First-principles data

With r²SCAN, we obtain for Ir₄Ca₃Ge₄ (No. 217) a contribution of {100} to the surface area of the equilibrium crystal shape (ECS) of 1 %.